{"formula": "tetragonal Bi2LaO4Se", "sg": "#123", "xc": "r2SCAN", "La 5d orbital occupancy per atom": 1.1, "centroid of the occupied La 5d PDOS (E_F = 0) [eV]": -2.98, "La 4f orbital occupancy per atom": 0.2, "centroid of the occupied La 4f PDOS (E_F = 0) [eV]": -1.76, "Bi 6s orbital occupancy per atom": 1.7, "centroid of the occupied Bi 6s PDOS (E_F = 0) [eV]": -8.70}
{"formula": "Nb3CoC", "sg": "Cmcm", "xc": "r2SCAN", "Nb 4d orbital occupancy per atom": 4.1, "centroid of the occupied Nb 4d PDOS (E_F = 0) [eV]": -2.67, "Co 3d orbital occupancy per atom": 7.7, "centroid of the occupied Co 3d PDOS (E_F = 0) [eV]": -2.48, "C 2p orbital occupancy per atom": 3.2, "centroid of the occupied C 2p PDOS (E_F = 0) [eV]": -4.26}
{"formula": "orthorhombic AlGe5Y5", "sg": "#63", "xc": "r2SCAN", "Y 4d orbital occupancy per atom": 2.1, "centroid of the occupied Y 4d PDOS (E_F = 0) [eV]": -2.08, "Al 3p orbital occupancy per atom": 2.1, "centroid of the occupied Al 3p PDOS (E_F = 0) [eV]": -3.38, "Ge 4s orbital occupancy per atom": 1.3, "centroid of the occupied Ge 4s PDOS (E_F = 0) [eV]": -8.78}
{"formula": "rhombohedral BiIn4Sn2", "sg": "#166", "xc": "r2SCAN", "In 5s orbital occupancy per atom": 1.4, "centroid of the occupied In 5s PDOS (E_F = 0) [eV]": -4.44, "In 5p orbital occupancy per atom": 1.7, "centroid of the occupied In 5p PDOS (E_F = 0) [eV]": -3.78, "Sn 5s orbital occupancy per atom": 1.7, "centroid of the occupied Sn 5s PDOS (E_F = 0) [eV]": -6.45}
{"formula": "monoclinic ordered Au3Ga0.5Al1.5", "sg": "#11", "xc": "r2SCAN", "Al 3p orbital occupancy per atom": 2.3, "centroid of the occupied Al 3p PDOS (E_F = 0) [eV]": -4.37}
{"formula": "monoclinic Ga2Sc8Si", "sg": "#12", "xc": "r2SCAN", "Sc 3d orbital occupancy per atom": 1.9, "centroid of the occupied Sc 3d PDOS (E_F = 0) [eV]": -1.25, "Ga 4s orbital occupancy per atom": 1.3, "centroid of the occupied Ga 4s PDOS (E_F = 0) [eV]": -6.58, "Ga 4p orbital occupancy per atom": 2.9, "centroid of the occupied Ga 4p PDOS (E_F = 0) [eV]": -2.00}
{"formula": "FeGeF6", "sg": "P-1", "xc": "r2SCAN+U", "Fe 3d orbital occupancy per atom": 6.1, "barycentre of the filled part of the Fe 3d band referenced to the valence band edge E_v [eV]": -3.29, "Ge 4s orbital occupancy per atom": 0.5, "barycentre of the filled part of the Ge 4s band referenced to the valence band edge E_v [eV]": -10.38, "Ge 4p orbital occupancy per atom": 0.7, "barycentre of the filled part of the Ge 4p band referenced to the valence band edge E_v [eV]": -7.52}
{"formula": "Sr4ZnIn", "sg": "P4/mmm", "xc": "r2SCAN", "Zn 3d orbital occupancy per atom": 10, "centroid of the occupied Zn 3d PDOS (E_F = 0) [eV]": -7.10, "In 5s orbital occupancy per atom": 1.7, "centroid of the occupied In 5s PDOS (E_F = 0) [eV]": -5.10, "In 5p orbital occupancy per atom": 3.0, "centroid of the occupied In 5p PDOS (E_F = 0) [eV]": -1.15}